{"compound": "O4Sb2Sr", "space_group": "C2/m", "system": "valence-band holes", "method": "HSE06 + SOC", "maximum power factor per unit relaxation time (PF/τ) at 300 K [×10¹⁰ W/(m K² s)]": 7.3, "maximum power factor per unit relaxation time (PF/τ) at 600 K [×10¹⁰ W/(m K² s)]": 19, "maximum power factor per unit relaxation time (PF/τ) at 900 K [×10¹⁰ W/(m K² s)]": 32}
{"compound": "O4TiZn2", "space_group": "Imma", "system": "valence-band holes", "method": "HSE06 + SOC", "maximum power factor per unit relaxation time (PF/τ) at 300 K [×10¹⁰ W/(m K² s)]": 6.1, "maximum power factor per unit relaxation time (PF/τ) at 600 K [×10¹⁰ W/(m K² s)]": 19, "maximum power factor per unit relaxation time (PF/τ) at 900 K [×10¹⁰ W/(m K² s)]": 35}